First-principles data

[r2SCAN + spin-orbit coupling] Ba2ZnSb2 [Ibam] (remark: The undoped crystal's own electrons and holes change the coefficient by 10 μV/K or more up to 10¹⁹ per cm³ at 600 K and up to 10¹⁹ at 900 K, and the second set's often at heavier doping and lower temperature too. Those values hang on the gap, and on giving electrons and holes the same relaxation time. r2SCAN usually makes a gap too narrow. HSE06 gives these bands a gap of 0.58 eV): intrinsic charge-carrier density (ni, 300 K) = 9.5e+15 cm^-3, intrinsic charge-carrier density (ni, 600 K) = 1.5e+18 cm^-3, intrinsic charge-carrier density (ni, 900 K) = 1.1e+19 cm^-3
[HSE06 + spin-orbit coupling] BaSrAg2P2 [P-3m1]: intrinsic charge-carrier density (ni, 600 K) = 7.1e+16 cm^-3, intrinsic charge-carrier density (ni, 900 K) = 1.3e+18 cm^-3
[r2SCAN + spin-orbit coupling] Cd3Te2S [P3m1] (remark: The undoped crystal's own electrons and holes change the coefficient by 10 μV/K or more up to 10¹⁸ per cm³ at 600 K and up to 10¹⁹ at 900 K, and the second set's often at heavier doping and lower temperature too. Those values, of which some even have their sign reversed, hang on the gap, and on giving electrons and holes the same relaxation time. r2SCAN usually makes a gap too narrow. HSE06 gives these bands a gap of 0.70 eV): intrinsic charge-carrier density (ni, 300 K) = 3.9e+15 cm^-3, intrinsic charge-carrier density (ni, 600 K) = 3.5e+17 cm^-3, intrinsic charge-carrier density (ni, 900 K) = 2.1e+18 cm^-3
[HSE06 + spin-orbit coupling] KTlO [C2/m]: intrinsic charge-carrier density (ni, 900 K) = 1.5e+15 cm^-3
[HSE06 + spin-orbit coupling] ZrPtGe [Pnma]: intrinsic charge-carrier density (ni, 300 K) = 8.3e+19 cm^-3, intrinsic charge-carrier density (ni, 600 K) = 1.3e+20 cm^-3, intrinsic charge-carrier density (ni, 900 K) = 2.2e+20 cm^-3
[HSE06 + spin-orbit coupling] CuGaSeS [I212121]: intrinsic charge-carrier density (ni, 900 K) = 6.5e+14 cm^-3
[r2SCAN + spin-orbit coupling] Pd5GaP [P4/mmm] (remark: The undoped crystal's own electrons and holes change the coefficient by 10 μV/K or more up to 10²⁰ per cm³ at 300 K, up to 10²¹ at 600 K and up to 10²¹ at 900 K, and the second set's often at heavier doping and lower temperature too. Those values, of which some even have their sign reversed, hang on the overlap, and on giving electrons and holes the same relaxation time. r2SCAN can close a real gap): intrinsic charge-carrier density (ni, 300 K) = 1.7e+21 cm^-3, intrinsic charge-carrier density (ni, 600 K) = 1.7e+21 cm^-3, intrinsic charge-carrier density (ni, 900 K) = 1.8e+21 cm^-3
[r2SCAN + spin-orbit coupling] NbP [I41md] (remark: The undoped crystal's own electrons and holes change the coefficient by 10 μV/K or more up to 10²⁰ per cm³ at 300 K, up to 10²⁰ at 600 K and up to 10²¹ at 900 K, and the second set's often at heavier doping and lower temperature too. Those values, of which some even have their sign reversed, hang on the overlap, and on giving electrons and holes the same relaxation time. r2SCAN can close a real gap. HSE06 gives these bands no gap): intrinsic charge-carrier density (ni, 300 K) = 5.7e+19 cm^-3, intrinsic charge-carrier density (ni, 600 K) = 1.4e+20 cm^-3, intrinsic charge-carrier density (ni, 900 K) = 2.9e+20 cm^-3
[HSE06 + spin-orbit coupling] Bi4SiSe7 [P-3m1]: intrinsic charge-carrier density (ni, 300 K) = 4.7e+16 cm^-3, intrinsic charge-carrier density (ni, 600 K) = 2.7e+18 cm^-3, intrinsic charge-carrier density (ni, 900 K) = 1.5e+19 cm^-3
[r2SCAN + spin-orbit coupling] ordered ZnTe0.5S0.5 [Cm]: intrinsic charge-carrier density (ni, 900 K) = 2e+15 cm^-3
[r2SCAN + spin-orbit coupling] Cs7Au5O2 [Immm] (remark: The undoped crystal's own electrons and holes change the coefficient by 10 μV/K or more up to 10¹⁹ per cm³ at 900 K, and the second set's often at heavier doping and lower temperature too. Those values, of which some even have their sign reversed, hang on the gap, and on giving electrons and holes the same relaxation time. r2SCAN usually makes a gap too narrow. HSE06 gives these bands a gap of 1.71 eV): intrinsic charge-carrier density (ni, 600 K) = 1.4e+16 cm^-3, intrinsic charge-carrier density (ni, 900 K) = 6.1e+17 cm^-3
[r2SCAN + spin-orbit coupling] Mg2C [Fm-3m] (remark: The undoped crystal's own electrons and holes change the coefficient by 10 μV/K or more up to 10¹⁸ per cm³ at 900 K, and the second set's often at heavier doping and lower temperature too. Those values hang on the gap, and on giving electrons and holes the same relaxation time. r2SCAN usually makes a gap too narrow. HSE06 gives these bands a gap of 1.39 eV): intrinsic charge-carrier density (ni, 600 K) = 3.7e+15 cm^-3, intrinsic charge-carrier density (ni, 900 K) = 2.4e+17 cm^-3
[r2SCAN + spin-orbit coupling] Hg2ZnSe3 [Cc] (remark: The undoped crystal's own electrons and holes change the coefficient by 10 μV/K or more up to 10¹⁹ per cm³ at 300 K, up to 10²⁰ at 600 K and up to 10²⁰ at 900 K, and the second set's often at heavier doping and lower temperature too. Those values, of which some even have their sign reversed, hang on the gap, and on giving electrons and holes the same relaxation time. r2SCAN usually makes a gap too narrow. HSE06 gives these bands a gap of 0.47 eV): intrinsic charge-carrier density (ni, 300 K) = 4.2e+17 cm^-3, intrinsic charge-carrier density (ni, 600 K) = 2.2e+18 cm^-3, intrinsic charge-carrier density (ni, 900 K) = 6.1e+18 cm^-3
[HSE06 + spin-orbit coupling] Sn3TeS8 [R-3m]: intrinsic charge-carrier density (ni, 600 K) = 1.2e+16 cm^-3, intrinsic charge-carrier density (ni, 900 K) = 4.6e+17 cm^-3
[HSE06 + spin-orbit coupling] Al2AsP [P-4m2]: intrinsic charge-carrier density (ni, 900 K) = 4.6e+14 cm^-3
[HSE06 + spin-orbit coupling] Ca3P4 [Fdd2]: intrinsic charge-carrier density (ni, 900 K) = 3.7e+16 cm^-3
[HSE] TmPdAs [Pnma]: intrinsic charge-carrier density (ni, 300 K) = 5.7e+18 cm^-3, intrinsic charge-carrier density (ni, 600 K) = 2.2e+19 cm^-3, intrinsic charge-carrier density (ni, 900 K) = 4.7e+19 cm^-3
[HSE06 + spin-orbit coupling] CaCuP [P63/mmc]: intrinsic charge-carrier density (ni, 300 K) = 9.1e+15 cm^-3, intrinsic charge-carrier density (ni, 600 K) = 1.5e+18 cm^-3, intrinsic charge-carrier density (ni, 900 K) = 1e+19 cm^-3
[HSE06 + spin-orbit coupling] Cu2TiS3 [C2/m]: intrinsic charge-carrier density (ni, 600 K) = 7.8e+15 cm^-3, intrinsic charge-carrier density (ni, 900 K) = 4.5e+17 cm^-3
[HSE06 + spin-orbit coupling] RhSi (rhodium silicide) [P21/c]: intrinsic charge-carrier density (ni, 300 K) = 1.7e+20 cm^-3, intrinsic charge-carrier density (ni, 600 K) = 1.9e+20 cm^-3, intrinsic charge-carrier density (ni, 900 K) = 2.4e+20 cm^-3
[r2SCAN + spin-orbit coupling] LiBa4CuO4(CO3)2 [I-42m] (remark: The undoped crystal's own electrons and holes change the coefficient by 10 μV/K or more up to 10¹⁸ per cm³ at 900 K, and the second set's often at heavier doping and lower temperature too. Those values hang on the gap, and on giving electrons and holes the same relaxation time. r2SCAN usually makes a gap too narrow. HSE06 gives these bands a gap of 2.69 eV): intrinsic charge-carrier density (ni, 900 K) = 6.8e+16 cm^-3
[r2SCAN + spin-orbit coupling] HoD3-type samarium trihydride (remark: The undoped crystal's own electrons and holes change the coefficient by 10 μV/K or more up to 10¹⁸ per cm³ at 300 K, up to 10¹⁹ at 600 K and up to 10¹⁹ at 900 K, and the second set's often at heavier doping and lower temperature too. Those values hang on the gap, and on giving electrons and holes the same relaxation time. r2SCAN usually makes a gap too narrow. In the DFT code and without spin-orbit coupling, HSE06 gives these bands a gap of 0.43 eV): intrinsic charge-carrier density (ni, 300 K) = 3.7e+17 cm^-3, intrinsic charge-carrier density (ni, 600 K) = 4.1e+18 cm^-3, intrinsic charge-carrier density (ni, 900 K) = 1.2e+19 cm^-3
[HSE06 + spin-orbit coupling] AgCuCdSiTe4 [I-4]: intrinsic charge-carrier density (ni, 600 K) = 1.3e+15 cm^-3, intrinsic charge-carrier density (ni, 900 K) = 7.4e+16 cm^-3
[r2SCAN + spin-orbit coupling] BiSc3S6 [P21/m]: intrinsic charge-carrier density (ni, 900 K) = 1.8e+16 cm^-3